Simulation summary

We ran HSE06 on C6H2CaO4S (Pbcm) and found that its computed direct gap Eg^dir is 3.69 eV and its bandgap calculated with spin–orbit coupling (SOC) is 3.67 eV.
We ran HSE06 on Ag2CuPdBr6 (P1) and found that its computed direct gap Eg^dir is 1.44 eV.
When La2Th5O13 (R3m) is calculated with HSE06, the computed direct gap Eg^dir is 4.07 eV, the bandgap calculated with spin–orbit coupling (SOC) is 3.57 eV and the computed direct gap Eg,dir with spin-orbit coupling included is 3.97 eV.
When YAM (YAM) is calculated with HSE06, the computed direct gap Eg^dir is 6.09 eV and the bandgap calculated with spin–orbit coupling (SOC) is 6.04 eV.
When nickel manganese bromide (Ni2MnBr6) (C2/m) is calculated with HSE06, the computed direct gap Eg^dir is 3.07 eV.
We ran HSE06 on TlCoZrS3 (P21/m) and found that its computed direct gap Eg^dir is 1.18 eV and its bandgap calculated with spin–orbit coupling (SOC) is 1.08 eV.
When LuScS2Br2 (Pmm2) is calculated with HSE06, the computed direct gap Eg^dir is 3.30 eV and the bandgap calculated with spin–orbit coupling (SOC) is 3.13 eV.
When rubidium difluorophosphate (Pnma) is calculated with r²SCAN, the computed direct gap Eg^dir is 6.20 eV.